Within r2SCAN, a Zn atom (bonded to 4 O; 2.90 Å from the defect) at interstitial H (charge +1; as a hydroxyl; nearest metals Ga at 2.4 Å, Ga at 2.4 Å, Zn at 2.5 Å, Zn at 2.6 Å and Zn at 2.9 Å) in non-crystalline Ga-Zn oxide of metal composition Ga:Zn = 1:1 (remark: such values missed their lab check; a learned potential made the glass) is found to have a C_Q(⁶⁷Zn) of 26.5 MHz and an EFG tensor asymmetry of 0.49.
A Zn atom (bonded to 4 O at 1.93 to 2.04 Å) in a-InGaZnO (In:Ga:Zn = 5:1:6) (defect-free, quenched sample 5) was studied in HSE06 on r2SCAN geometries (remark: such values missed their lab check; a learned potential made the glass), where its C_Q(⁶⁷Zn) equals -16.3 MHz.
A Zn atom (bonded to 4 O at 1.92 to 2.05 Å) (the higher in coupling of 2 such) in non-crystalline Ga-Zn oxide of metal composition Ga:Zn = 1:2 (defect-free, quenched sample 5) was studied in HSE06 on r2SCAN geometries (remark: such values missed their lab check; a learned potential made the glass), where its C_Q(⁶⁷Zn) equals 19.0 MHz.
A Zn atom (bonded to 4 O at 1.96 to 2.02 Å) in non-crystalline Ga-Zn oxide of metal composition Ga:Zn = 1:5 (defect-free, quenched sample 4) was studied in r2SCAN (remark: such values missed their lab check; a learned potential made the glass; the sign means little, as η is near 1), where its C_Q(⁶⁷Zn) equals 5.8 MHz and its EFG tensor asymmetry equals 0.95.
A Zn atom (bonded to 4 O; 2.81 Å from the defect) at an O vacancy holding one H (charge -1; as H on metal; the missing O was bonded to 3 Zn; nearest metals Zn at 1.7 Å, Zn at 1.7 Å, Zn at 2.8 Å, Zn at 3.1 Å and In at 3.1 Å) in non-crystalline In-Zn oxide of metal composition In:Zn = 1:2 was studied in LAK on r2SCAN geometries (remark: such values missed their lab check; a learned potential made the glass; it may ionize in a larger cell; metals trap two of the electrons, and in HSE06 such forms are almost never as stable as charge +1; includes a lasting rearrangement of the glass), where its C_Q(⁶⁷Zn) equals 36.5 MHz.
Within HSE06 on r2SCAN geometries, a Zn atom (with a share of the trapped electrons; neighbours O at 2.06 and 2.08 Å; nearest metal Zn at 2.53 Å; 1.34 Å from the defect) at an O vacancy with one H 3.4 Å away (charge -1; as H on metal; the missing O was bonded to 2 Ga and 2 Zn; the metals nearest to the vacant site are Zn at 1.3 Å, Zn at 1.6 Å, Ga at 2.3 Å, In at 2.8 Å and Ga at 3.2 Å) in a-InGaZnO4 obtained at a quenching rate of 3 K ps⁻¹ (remark: such values missed their lab check; a learned potential made the glass; it may ionize in a larger cell; metals trap two of the electrons, and in HSE06 such forms are almost never as stable as charge +1; the sign means little, as η is near 1) is found to have a C_Q(⁶⁷Zn) of 23.4 MHz and an EFG tensor asymmetry of 0.97.
A Zn atom (bonded to 4 O; 3.37 Å from the defect) at an O vacancy with one H 4.1 Å away (charge -1; as H on metal; the missing O was bonded to 1 In and 3 Zn; the metals nearest to the vacant site are In at 1.4 Å, Zn at 1.8 Å, Zn at 2.1 Å, Zn at 2.7 Å and Zn at 3.3 Å) in non-crystalline In-Zn oxide of metal composition In:Zn = 1:3 was studied in r2SCAN (remark: such values missed their lab check; a learned potential made the glass; it may ionize in a larger cell; metals trap two of the electrons, and in HSE06 such forms are almost never as stable as charge +1), where its C_Q(⁶⁷Zn) equals 18.9 MHz and its EFG tensor asymmetry equals 0.68.
Within r2SCAN, a Zn atom (bonded to 4 O; 3.93 Å from the defect) at an O vacancy (charge +2; the missing O was bonded to 2 In and 2 Zn; nearest metals Zn at 2.0 Å, In at 2.4 Å, Zn at 2.6 Å, In at 2.9 Å and Zn at 3.3 Å) in amorphous In-Zn oxide (In:Zn = 1:5) (remark: such values missed their lab check; a learned potential made the glass) is found to have a C_Q(⁶⁷Zn) of -17.3 MHz and an EFG tensor asymmetry of 0.78.